Relaxed structures from a DFT study of interstitial F at the As core of the 90° Shockley partial in GaAs (F-43m)

They can include metastable forms and reference structures, such as a clean host or a free molecule. Learned potentials proposed many of the starting structures, and made any amorphous part.

The defect in the dipole's cell (As288FGa288, charge +1), relaxed in r2SCAN:
577
Lattice="19.6274 -19.6999 0.0151 21.968 19.6999 -0.0305 0 0 16.0337" pbc="T T T"
Ga 22.722 -15.989 0.009
As 15.678 -13.537 0.008
As 22.623 -13.536 0.006
Ga 17.996 -12.714 0.01
As 17.967 -10.253 0.007
As 10.988 -10.244 0.021
Ga 20.285 -9.436 0.005
As 20.32 -6.979 0.005
As 27.205 -6.985 0
Ga 22.637 -6.153 0.002
Ga 29.51 -6.184 0.019
Ga 8.599 -6.128 0.015
Ga 15.703 -6.145 0.001
As 8.508 -3.664 0.017
As 15.824 -3.687 -0.002
As 22.755 -3.7 -0.001
As 29.576 -3.726 0.014
Ga 3.813 -2.873 0.011
Ga 18.185 -2.875 0.002
As 18.521 -0.429 0
Ga 1.112 0.42 0.009
As 35.439 2.814 -0.001
As 21.149 2.864 -0.006
As 14.354 2.998 -0.005
Ga 16.647 3.749 -0.004
Ga 23.489 3.7 -0.01
Ga 37.745 3.701 -0.013
As 30.618 6.136 0.033
As 16.713 6.182 0.005
As 23.588 6.157 -0.005
Ga 19.011 6.988 -0.003
Ga 25.919 6.971 -0.002
Ga 32.949 6.97 -0.001
As 12.135 9.411 -0.01
As 19.028 9.433 0.003
As 25.951 9.435 -0.004
Ga 14.433 10.206 0.028
Ga 21.326 10.26 -0.007
Ga 28.276 10.256 0.008
As 21.284 12.716 -0.01
As 28.249 12.724 -0.007
Ga 16.691 13.461 -0.012
Ga 23.587 13.539 -0.013
As 23.477 15.997 -0.023
Ga 18.847 16.796 -0.022
As 3.465 -0.418 0.062
Ga 7.897 0.423 0.068
Ga 30.598 3.652 0.067
As 14.405 12.642 0.071
Ga 31.897 -2.992 0.235
Ga 13.898 0.615 0.244
As 32.532 -0.626 0.813
Ga 11.624 0.615 1.331
As 34.803 -0.65 1.767
Ga 12.176 -6.064 1.947
As 12.234 -3.577 1.861
Ga 24.351 0.381 1.86
As 10.966 2.933 1.902
Ga 8.702 7.015 1.95
As 16.982 -16.821 2.007
Ga 19.283 -15.986 2.012
As 19.169 -13.535 2.01
As 26.044 -13.503 1.99
Ga 14.468 -12.752 2.014
Ga 21.472 -12.712 2.008
As 14.466 -10.267 2.008
As 21.438 -10.26 2.006
As 28.308 -10.257 1.991
Ga 30.617 -9.503 2.002
Ga 9.818 -9.397 2.029
Ga 16.799 -9.439 2.013
Ga 23.74 -9.432 2.006
As 30.607 -7.079 2.007
As 16.839 -6.97 2.018
As 23.767 -6.983 2.004
As 9.828 -6.903 2.016
Ga 19.175 -6.157 2.011
Ga 26.071 -6.168 1.999
As 5.024 -3.676 2.024
As 19.299 -3.698 2.017
As 26.149 -3.719 1.981
Ga 35.128 -3.069 2.023
Ga 21.637 -2.862 1.996
Ga 28.453 -2.935 2.008
Ga 14.671 -2.826 1.982
As 28.785 -0.489 1.965
As 21.97 -0.418 1.979
Ga 17.485 0.424 2.02
Ga 39.268 0.426 1.96
As 24.64 2.846 1.979
As 4.237 2.874 1.998
As 17.718 2.873 2.002
Ga 34.137 3.559 2.004
Ga 20.03 3.697 1.997
Ga 27.006 3.662 1.989
Ga 6.488 3.762 1.962
Ga 13.214 3.821 1.976
As 27.092 6.136 1.997
As 34.103 6.067 1.992
As 13.271 6.237 2.004
As 20.133 6.151 2.001
Ga 29.44 6.947 2.038
Ga 15.58 6.983 2.01
Ga 22.444 6.982 1.999
As 15.584 9.416 2.027
As 22.476 9.441 2
As 29.462 9.435 2.015
Ga 17.876 10.237 2.008
Ga 24.791 10.266 1.999
As 17.835 12.684 2.006
As 24.763 12.729 1.994
Ga 20.119 13.521 1.996
Ga 27.08 13.56 1.999
As 20.007 15.976 1.983
Ga 22.287 16.812 1.978
As 21.968 19.27 1.975
Ga 32.895 -6.304 2.121
Ga 7.344 -2.81 2.06
As 15.178 -0.407 2.064
Ga 4.638 0.429 2.057
As 31.7 2.766 2.125
As 7.027 -0.353 2.198
As 32.864 -3.879 2.255
Ga 31.04 0.37 2.464
As 11.758 -0.371 3.668
Ga 11.17 -2.77 3.918
As 38.094 -0.435 3.92
Ga 27.626 0.405 3.888
Ga 35.71 0.406 3.887
Ga 9.858 3.81 3.934
As 9.847 6.236 3.947
As 20.438 -16.824 4.015
Ga 22.725 -15.988 4.016
As 15.676 -13.547 4.013
As 22.616 -13.541 4.012
Ga 17.996 -12.72 4.013
Ga 24.906 -12.717 4.008
As 10.982 -10.269 4.025
As 17.971 -10.261 4.012
As 24.865 -10.274 4.008
Ga 27.16 -9.474 3.999
Ga 13.303 -9.398 4.004
Ga 20.289 -9.441 4.01
As 20.327 -6.984 4.009
As 27.158 -7.044 4.003
As 13.323 -6.906 3.985
Ga 29.468 -6.332 4.012
Ga 22.641 -6.153 4.005
Ga 15.678 -6.119 4.019
Ga 8.671 -6.02 4.026
As 29.457 -3.92 3.996
As 36.251 -3.787 4.048
As 22.758 -3.699 3.999
As 15.772 -3.649 4.03
As 8.693 -3.508 4.029
Ga 3.788 -2.885 4.017
Ga 18.155 -2.857 4.015
Ga 25.079 -2.876 3.991
As 3.452 -0.428 4.015
As 25.326 -0.422 3.956
Ga 1.125 0.424 3.991
Ga 20.866 0.417 4.004
As 28.151 2.826 4.016
As 35.417 2.849 3.99
As 14.293 2.88 3.963
As 21.156 2.867 3.998
As 7.574 2.992 3.987
Ga 16.592 3.691 4.002
Ga 23.497 3.69 3.98
Ga 37.751 3.694 3.975
As 16.687 6.142 4.013
As 23.601 6.156 3.996
Ga 32.94 6.935 4.003
Ga 12.14 7.02 4.005
Ga 18.99 6.96 4.004
Ga 25.931 6.983 3.995
As 12.13 9.444 4.01
As 19.016 9.411 4.007
As 25.971 9.454 3.999
Ga 14.443 10.19 4.041
Ga 21.315 10.247 4.004
Ga 28.3 10.296 4.01
As 21.275 12.704 4
As 28.305 12.781 3.999
Ga 16.697 13.467 4.026
Ga 23.576 13.528 3.995
As 23.458 15.985 3.986
Ga 18.859 16.812 3.985
As 18.504 -0.412 4.062
Ga 14.06 0.417 4.057
Ga 30.579 3.604 4.121
As 30.596 6.094 4.07
As 14.427 12.616 4.083
Ga 31.665 -3.041 4.253
Ga 8.053 0.607 4.262
As 31.149 -0.639 4.796
Ga 10.32 0.61 5.348
As 28.833 -0.627 5.749
As 34.781 -0.487 5.931
Ga 39.257 0.418 5.929
As 10.945 2.928 5.915
As 16.961 -16.828 6.015
Ga 19.27 -15.995 6.018
As 19.16 -13.541 6.02
As 26.044 -13.502 6.024
Ga 14.506 -12.709 6.017
Ga 21.465 -12.721 6.019
As 21.431 -10.267 6.017
As 28.31 -10.258 6.003
As 14.484 -10.239 6.006
Ga 30.613 -9.483 6.031
Ga 9.817 -9.407 6.028
Ga 16.814 -9.428 6.014
Ga 23.732 -9.442 6.01
As 30.606 -7.056 6.038
As 16.852 -6.967 6.009
As 23.755 -6.995 6.012
As 9.827 -6.912 6.027
Ga 19.186 -6.155 6.011
Ga 26.061 -6.204 6.01
Ga 12.172 -6.067 6.008
As 26.123 -3.76 6.009
As 5.002 -3.701 6.014
As 19.31 -3.698 6.008
As 12.224 -3.574 6.004
Ga 28.424 -3.032 5.984
Ga 35.08 -2.951 6.023
Ga 21.65 -2.868 6.005
Ga 7.313 -2.832 6.013
As 21.968 -0.42 6.01
Ga 4.482 0.432 6.04
Ga 24.295 0.432 5.984
As 4.234 2.884 6.007
As 17.7 2.864 6.01
As 24.619 2.877 6.002
Ga 13.237 3.725 5.973
Ga 20.023 3.687 6
Ga 26.98 3.692 5.992
Ga 34.237 3.68 6.034
Ga 6.498 3.763 6.018
As 20.128 6.145 6.008
As 34.155 6.145 6.008
As 13.26 6.167 5.994
As 27.078 6.155 6.009
Ga 8.708 7.008 5.968
Ga 15.562 6.96 6.02
Ga 22.443 6.97 5.999
Ga 29.423 6.964 6.045
As 15.579 9.398 6.042
As 22.473 9.431 6.005
As 29.457 9.444 6.02
Ga 17.876 10.214 6.015
Ga 24.788 10.253 6.003
As 17.846 12.658 6.017
As 24.754 12.715 5.998
Ga 20.122 13.523 6.004
Ga 27.069 13.54 5.996
As 20.013 15.982 5.994
Ga 22.293 16.821 5.991
As 21.985 19.281 5.964
Ga 32.903 -6.295 6.096
Ga 14.636 -2.798 6.056
As 6.778 -0.412 6.097
Ga 17.33 0.422 6.063
As 31.911 2.817 6.149
As 32.868 -3.863 6.178
As 14.93 -0.345 6.194
Ga 32.55 0.431 6.475
As 10.191 -0.399 7.672
Ga 10.826 -2.797 7.918
As 25.491 -0.422 7.932
Ga 27.893 0.409 7.872
Ga 35.93 0.381 7.889
Ga 9.872 3.779 7.932
As 20.436 -16.825 8.022
Ga 22.724 -15.99 8.025
As 15.679 -13.536 8.026
As 22.624 -13.537 8.022
Ga 17.998 -12.712 8.027
Ga 24.904 -12.675 8.016
As 10.981 -10.261 8.037
As 17.969 -10.251 8.024
As 24.88 -10.235 8.016
Ga 13.312 -9.425 8.014
Ga 20.287 -9.434 8.021
Ga 27.184 -9.435 8.007
As 20.323 -6.976 8.021
As 27.203 -6.991 8.016
As 13.352 -6.949 7.992
Ga 22.642 -6.153 8.018
Ga 29.508 -6.2 8.034
Ga 8.599 -6.129 8.031
Ga 15.7 -6.148 8.017
As 36.229 -3.799 8.011
As 8.508 -3.665 8.033
As 15.823 -3.689 8.014
As 22.76 -3.693 8.015
As 29.565 -3.745 8.028
Ga 3.814 -2.873 8.029
Ga 18.185 -2.876 8.017
Ga 25.082 -2.864 8.007
As 18.516 -0.429 8.015
As 38.232 -0.441 7.965
Ga 1.113 0.42 8.029
Ga 20.843 0.422 7.995
As 35.447 2.819 8.02
As 7.626 2.889 8
As 21.144 2.868 8.009
As 28.184 2.851 7.975
As 14.354 2.997 8.011
Ga 16.647 3.749 8.013
Ga 23.48 3.704 8.005
Ga 37.755 3.706 8.004
As 30.601 6.099 8.044
As 9.841 6.207 7.966
As 16.713 6.182 8.023
As 23.586 6.159 8.011
Ga 32.939 6.947 8.015
Ga 12.142 6.981 7.996
Ga 19.011 6.986 8.015
Ga 25.917 6.971 8.014
As 12.136 9.408 8.005
As 19.028 9.432 8.022
As 25.95 9.435 8.013
Ga 14.434 10.204 8.045
Ga 21.326 10.258 8.011
Ga 28.275 10.255 8.024
As 21.285 12.715 8.009
As 28.249 12.723 8.009
Ga 16.691 13.461 8.011
Ga 23.587 13.539 8.004
As 23.478 15.997 7.995
Ga 18.851 16.794 7.999
As 3.465 -0.418 8.08
Ga 7.897 0.423 8.084
Ga 30.589 3.61 8.097
As 14.407 12.64 8.09
Ga 31.878 -3.019 8.239
Ga 13.898 0.615 8.262
As 32.438 -0.63 8.753
Ga 11.624 0.615 9.347
As 34.729 -0.617 9.774
As 12.233 -3.577 9.877
As 28.786 -0.478 9.934
Ga 24.309 0.422 9.943
As 10.967 2.933 9.919
As 16.989 -16.819 10.024
Ga 19.289 -15.984 10.028
As 19.171 -13.533 10.027
As 26.044 -13.503 10.006
Ga 14.47 -12.751 10.032
Ga 21.473 -12.711 10.024
As 14.466 -10.267 10.025
As 21.44 -10.258 10.022
As 28.308 -10.259 10.008
Ga 30.619 -9.51 10.018
Ga 9.817 -9.4 10.044
Ga 16.799 -9.438 10.03
Ga 23.741 -9.431 10.023
As 30.61 -7.087 10.021
As 16.839 -6.969 10.034
As 23.769 -6.981 10.022
As 9.828 -6.906 10.031
Ga 19.176 -6.157 10.028
Ga 26.075 -6.175 10.018
Ga 12.175 -6.066 9.963
As 5.025 -3.676 10.04
As 19.3 -3.696 10.032
As 26.163 -3.72 10.013
Ga 35.107 -3.038 10.032
Ga 21.64 -2.864 10.018
Ga 28.469 -2.936 10.029
Ga 14.671 -2.826 9.998
As 21.953 -0.415 9.993
Ga 17.485 0.424 10.039
Ga 39.272 0.428 9.99
As 4.237 2.874 10.015
As 17.717 2.873 10.02
As 24.636 2.869 10
Ga 34.154 3.562 10.026
Ga 20.029 3.697 10.018
Ga 27.015 3.664 10.009
Ga 6.489 3.762 9.978
Ga 13.215 3.821 9.993
As 27.09 6.136 10.013
As 34.102 6.066 10.011
As 13.271 6.237 10.022
As 20.133 6.151 10.019
Ga 8.703 7.014 9.966
Ga 15.58 6.983 10.029
Ga 22.444 6.98 10.02
As 15.583 9.417 10.046
As 22.476 9.44 10.018
As 29.462 9.43 10.027
Ga 17.876 10.238 10.027
Ga 24.79 10.266 10.015
As 17.834 12.685 10.028
As 24.763 12.729 10.011
Ga 20.12 13.52 10.014
Ga 27.08 13.56 10.015
As 20.008 15.975 10.003
Ga 22.288 16.812 9.997
As 21.971 19.27 9.997
Ga 32.893 -6.301 10.136
Ga 7.345 -2.81 10.076
As 15.179 -0.407 10.081
Ga 4.639 0.43 10.074
Ga 29.437 6.941 10.053
As 7.028 -0.353 10.215
As 31.706 2.764 10.15
As 32.854 -3.873 10.268
Ga 31.03 0.384 10.479
As 11.758 -0.371 11.684
Ga 11.17 -2.77 11.934
As 38.075 -0.435 11.934
Ga 27.599 0.409 11.857
Ga 35.676 0.397 11.943
As 20.439 -16.824 12.033
Ga 22.726 -15.987 12.033
As 15.679 -13.545 12.03
As 22.616 -13.541 12.029
Ga 17.998 -12.719 12.029
Ga 24.906 -12.717 12.024
As 10.982 -10.264 12.041
As 17.972 -10.26 12.029
As 24.865 -10.275 12.025
Ga 27.16 -9.476 12.016
Ga 13.304 -9.395 12.021
Ga 20.289 -9.441 12.027
As 20.326 -6.984 12.026
As 27.157 -7.046 12.023
As 13.323 -6.904 12.001
Ga 29.471 -6.342 12.023
Ga 22.64 -6.153 12.024
Ga 15.679 -6.118 12.036
Ga 8.672 -6.02 12.042
As 29.466 -3.933 12.012
As 22.756 -3.699 12.021
As 15.773 -3.648 12.045
As 8.694 -3.508 12.044
Ga 3.789 -2.886 12.034
Ga 18.155 -2.857 12.032
Ga 25.077 -2.877 12.015
As 3.456 -0.428 12.032
As 25.308 -0.421 11.989
Ga 1.13 0.424 12.01
Ga 20.868 0.418 12.036
As 28.15 2.823 12.036
As 35.429 2.849 12.007
As 14.293 2.88 11.981
As 21.156 2.867 12.018
As 7.574 2.992 12.004
Ga 16.592 3.691 12.021
Ga 23.496 3.689 12.018
Ga 37.758 3.695 11.99
Ga 9.858 3.811 11.951
As 16.687 6.142 12.031
As 9.847 6.236 11.965
As 23.601 6.155 12.017
Ga 32.943 6.941 12.024
Ga 12.14 7.021 12.023
Ga 18.99 6.96 12.023
Ga 25.93 6.986 12.015
As 12.13 9.444 12.029
As 19.017 9.411 12.024
As 25.971 9.456 12.014
Ga 21.315 10.247 12.021
Ga 28.301 10.295 12.024
As 21.276 12.703 12.017
As 28.306 12.781 12.013
Ga 16.689 13.483 12.039
Ga 23.577 13.528 12.012
As 23.46 15.984 12.003
Ga 18.851 16.815 12
As 36.236 -3.768 12.057
As 18.506 -0.412 12.081
Ga 14.061 0.417 12.074
Ga 30.578 3.62 12.145
As 30.596 6.105 12.084
Ga 14.442 10.196 12.058
As 14.423 12.623 12.101
Ga 31.669 -3.033 12.273
Ga 8.053 0.608 12.279
As 31.121 -0.641 12.785
Ga 10.321 0.61 13.365
As 28.785 -0.694 13.662
Ga 39.253 0.417 13.94
As 10.945 2.928 13.931
As 16.96 -16.828 14.032
Ga 19.268 -15.996 14.035
As 19.159 -13.542 14.037
As 26.044 -13.501 14.041
Ga 14.515 -12.694 14.034
Ga 21.464 -12.722 14.036
As 21.428 -10.27 14.035
As 28.309 -10.257 14.021
As 14.49 -10.228 14.023
Ga 30.612 -9.48 14.05
Ga 9.819 -9.401 14.045
Ga 16.818 -9.423 14.031
Ga 23.729 -9.446 14.027
As 16.854 -6.963 14.026
As 23.749 -7.001 14.03
As 9.828 -6.908 14.043
Ga 19.186 -6.153 14.029
Ga 26.051 -6.207 14.029
Ga 12.173 -6.064 14.024
As 26.096 -3.769 14.04
As 5.003 -3.702 14.03
As 19.308 -3.698 14.024
As 12.226 -3.572 14.02
Ga 28.4 -3.079 13.998
Ga 21.646 -2.866 14.03
Ga 35.076 -2.913 14.036
Ga 7.314 -2.832 14.03
As 34.668 -0.475 13.95
As 21.979 -0.423 14.03
As 4.234 2.884 14.024
As 17.701 2.864 14.028
As 24.621 2.856 14.025
Ga 13.237 3.726 13.99
Ga 20.025 3.685 14.022
Ga 26.968 3.697 14.008
Ga 34.263 3.709 14.039
Ga 6.498 3.764 14.035
As 20.129 6.144 14.026
As 13.26 6.168 14.012
As 27.08 6.16 14.022
As 34.169 6.169 14.027
Ga 8.708 7.009 13.985
Ga 15.561 6.962 14.036
Ga 22.444 6.971 14.02
As 22.474 9.431 14.023
As 29.457 9.451 14.035
Ga 17.875 10.218 14.029
Ga 24.789 10.253 14.02
As 17.843 12.662 14.027
As 24.755 12.714 14.015
Ga 20.12 13.525 14.019
Ga 27.071 13.539 14.012
As 20.009 15.983 14.007
Ga 22.29 16.821 14.005
As 21.983 19.281 13.977
As 30.604 -7.053 14.057
Ga 32.898 -6.283 14.114
Ga 14.637 -2.797 14.073
As 6.779 -0.412 14.114
Ga 4.484 0.432 14.057
Ga 17.332 0.422 14.083
Ga 24.328 0.393 14.082
As 31.943 2.901 14.149
Ga 29.426 6.973 14.067
As 15.578 9.401 14.057
As 32.871 -3.853 14.2
As 14.932 -0.345 14.211
Ga 32.344 0.506 14.6
As 10.191 -0.399 15.689
F 30.434 0.754 15.68
Ga 28.469 0.506 15.809
Ga 10.827 -2.796 15.935
Ga 35.91 0.37 15.861
Ga 9.872 3.779 15.949
As 20.434 -16.825 16.04
Ga 24.904 -12.674 16.033
As 24.88 -10.234 16.033
Ga 13.318 -9.415 16.032
Ga 27.185 -9.429 16.025
As 13.355 -6.941 16.009
As 36.228 -3.802 16.015
Ga 25.055 -2.804 16.026
As 25.626 -0.427 15.959
As 38.222 -0.441 15.968
Ga 20.853 0.415 16.017
As 7.625 2.889 16.018
As 28.202 2.925 15.988
As 9.84 6.208 15.983
Ga 12.141 6.983 16.013
